Calculated properties

1. Cs3KAu2P2 (Pm, #6): PET-MAD-S 1.6 (machine-learned potential) Hill-averaged shear modulus GH 6.99 GPa, isotropic Young's modulus in the Voigt–Reuss–Hill (VRH) scheme 18.75 GPa, VRH Poisson's ratio 0.342, speed of sound (longitudinal, polycrystalline) 2.292 km s⁻¹, transverse acoustic velocity vT in polycrystalline form 1.123 km s⁻¹, ΘD (elastic) 116.5 K
2. CoSb2 (cobalt diantimonide) (I4/mcm, #140): HISS atomic volume 18.3 Å3/atom
3. cubic BaF2 (Fm-3m), started as C2/m: MS2 (remark: doubtful: it includes the strain energy of another functional's geometry) energy relative to the fluorite phase 0.03 meV atom⁻¹
4. AlB2N3 (I-4m2), at 6 GPa: optPBE-vdW atomic volume 7.3 Å3/atom